DFT (PBE) predicts that Zr3Ti3V2C4N4 (space group P2/m) has a V/N of 11 Å³/atom.
SevenNet-0+D3(BJ) (machine-learned potential) gives neutral H$_{\mathrm{i}}$ in demicheleite-(Cl) (BiSCl) (24-atom cell, from the pure elements) an E$_{f}$ of 0.2 eV.
HSE06@PBE predicts that fluorite CaF$_{2}$ (311) (9.7 Å film) has a calculated lowest direct band-gap energy E$_{dir}$ of 7.978 eV. In the lab, bulk CaF2 (fluorite, Fm-3m) shows a smallest direct gap of 11.7 eV (single crystal, Γ15-Γ1 interband transition, above exciton peak, reflection spectra).
DFT (PBEsol) gives D019 YAl3 (space group P63/mmc) a V/N of 19 Å³/atom.
DFT-LDA predicts that a (11$\bar{2}$0)-oriented film of TaN (about 7 Å thick, with W for the outermost Ta) has a vacuum work function of 5.1 eV.
revPBE+D3(BJ) gives an atomically thin sheet of CaH$_{2}$O$_{2}$ (space group P$\bar{3}$m1, no. 164) (2 layers) a CBM depth below vacuum of 1.0 eV.
DFT (PBEsol) gives ordered Ba$_{0.2}$Ca$_{0.8}$ (space group I4/m, no. 87) a highest Γ-point phonon frequency of the simulation cell of 149.2 1/cm.
CHGNet 0.3.0 (machine-learned potential) predicts that Ba2Mn2OSe2F2 (space group I4/mmm) has a V/N of 21 Å³/atom.
PBEsol+D3(BJ) predicts that Tl$_{2}$RbCsBrCl$_{5}$ (space group Imm2, no. 44) has a V/N of 33 Å³/atom.
optB86b-vdW predicts that PbF$_{2}$ (001) (space group P4$_{1}$2$_{1}$2, no. 92) (10.0 Å film) (remark: doubtful: it includes the strain energy of another functional's geometry) has a γ$_{surf}$ of 0.5 J m-2.
DFT (PBEsol) gives neutral Cu$_{\mathrm{i}}$ in Cu$_{3}$KO$_{2}$ (space group R$\bar{3}$m, no. 166) (24-atom cell, from the pure elements) an E$_{f}$ of 1.1 eV.
DFT-LDA predicts that neutral V$_{\mathrm{In}}$ in ordered Al$_{0.75}$In$_{0.25}$N (space group Pm$\bar{3}$m, no. 221) (32-atom cell, from the pure elements) (remark: doubtful) has an E$_{f}$ of 2.4 eV.